Crystal & Space group & Case & Method & Remark & Result \\
\hline
FeCo$_{6}$Ga$_{3}$ & P2$_{1}$/m, monoclinic & - & PBEsol & - & net spin moment 0.92 μ_B/atom \\
BaGa3Si & I4mm & neutral Si-on-Ga antisite (4-fold site), 45-atom cell, from the pure elements & PBEsol+D3 & doubtful: it includes the strain energy of another functional's geometry & energy of formation 0.55 eV \\
Al$_{4}$P$_{2}$AsSb & I$\bar{4}$, tetragonal & neutral antisite As on the Sb sublattice (As$_{\mathrm{Sb}}$), periodic cell with 40 atoms & PBEsol0 & - & theoretical largest eigenvalue gap in the neighborhood of the Fermi level 2.472 eV; theoretical highest occupied to lowest unoccupied eigenvalue gap 2.472 eV \\
MgMnBi2S4Cl2 & C2/m & neutral Cl interstitial, 30-atom cell & LDA & not the ground state & M$_{tot}$ per cell 14 μB; maximum spin magnetic moment on a single atom 4.589 μB \\
TiMo$_{3}$ & Cmmm, orthorhombic & (010) facet, 6.7 Å thick layer & LDA & doubtful: it includes the strain energy of another functional's geometry & surface energy per unit area 3.12 J/m² \\
V$_{4}$CuTe$_{8}$ & F$\bar{4}$3m, cubic & (001) facet, 5.4 Å thick layer & HSE06 & - & net spin moment 0.42 μ_B/atom \\
MgNiSn2 & Cmmm & (100) surface, 6.9 Å film & r2SCAN+rVV10 & - & theoretical band-gap energy 0.00 eV \\
PtSeTe & C2/m, monoclinic & - & PBEsol & - & theoretical band-gap energy 0.00 eV \\
GeBi$_{4}$Se$_{7}$ & P$\bar{3}$m1, trigonal & - & LDA & - & theoretical largest eigenvalue gap in the neighborhood of the Fermi level 0.302 eV; theoretical highest occupied to lowest unoccupied eigenvalue gap 0.302 eV \\
IrNiSn4 & P4/mmm & (101) surface, 7.2 Å film & BEEF-vdW & doubtful & electronic DOS in a window of about ±0.2 eV centered on the Fermi energy 0.416 states/eV per atom \\
trirutile-type NiTa$_{2}$O$_{6}$ & - & - & vdW-DF2 & - & ΔE$_{f}$ -2.76 eV atom⁻¹ \\
TiNbC & R$\bar{3}$m, rhombohedral & neutral Ti monovacancy (V$_{\mathrm{Ti}}$), periodic cell with 24 atoms & r2SCAN & - & electronic DOS in a window of about ±0.4 eV centered on the Fermi energy 0.588 states/eV per atom \\
Zr5C4N & Immm & neutral Zr vacancy (site 3 of 3), 30-atom cell, from the pure elements & r2SCAN & - & energy of formation 7.80 eV \\
Mn$_{2}$FePdNi$_{2}$ & P4mm, tetragonal & - & PBEsol & - & theoretical band-gap energy 0.00 eV \\
Gd2Zr2O7 & Fd-3m & N substituting for O (next to 4 Gd), 1 in 28 & r2SCAN & - & M$_{tot}$ per cell 57 μB; maximum spin magnetic moment on a single atom 6.924 μB \\
Sc$_{2}$ZnO$_{4}$ & R3m, rhombohedral & Al-for-Sc substitution (Al$_{\mathrm{Sc}}$) (4-fold site), 1/8 substitution & r2SCAN & - & theoretical largest eigenvalue gap in the neighborhood of the Fermi level 3.742 eV; theoretical highest occupied to lowest unoccupied eigenvalue gap 3.742 eV \\